Task: estimate the r²SCAN result for CaTaO2N (space group #33).
Answer: ΔE_f -2.6 eV/atom

Task: estimate the r²SCAN result for ordered Sr0.875Ca0.125RuF6 (space group #2).
Answer: ΔE_f -2.9 eV/atom

Q: What does r2SCANh give for Ca7CdTi8Te8O48 (space group #149)?
A: The ΔE_f is -2.4 eV/atom.

Q: What does r²SCAN give for V2In (space group #129)?
A: The ΔE_f is 0.0 eV/atom.

Task: estimate the r²SCAN result for Dy6RuCd5 (space group #65).
Answer: ΔE_f -0.4 eV/atom

Q: What does r²SCAN give for CaSmAlO4 (space group #107)?
A: The ΔE_f is -3.5 eV/atom.

Task: estimate the r²SCAN result for AsTeS2 (space group #1).
Answer: ΔE_f -0.1 eV/atom

Q: What does r2SCAN+rVV10 give for AgInSe2 (space group #166)?
A: The ΔE_f is -0.5 eV/atom.
Experimentally, AgInSe2 (I-42d) has a formation enthalpy of -241.8 kJ/mol.